Computed values

HSE06 predicts that the (11-20) Hf2S3 surface (R-3, rhombohedral) (film 9.1 angstroms in thickness) has a work function of 4.47 eV.
r2SCAN predicts that the (010) ScIn3S6 surface (P2_1/m, monoclinic) (film 5.7 angstroms in thickness) has an EA of 5.06 eV.
HSE06 predicts that oxygen substituting for nitrogen (O_N) (next to 5 Sc and 1 Ti) in Sc3TiN4 (Cmmm, orthorhombic) (1/16 substitution) has a DOS near EF (about ±0.4 eV) of 0.172 states/eV per atom.
SCAN+rVV10 predicts that the neutral titanium vacancy (V_Ti) (site 2 of 3) in Ti3TaAl8 (Amm2, orthorhombic) (supercell size: 36 atoms) has a DOS near EF (about ±0.4 eV) of 0.436 states/eV per atom.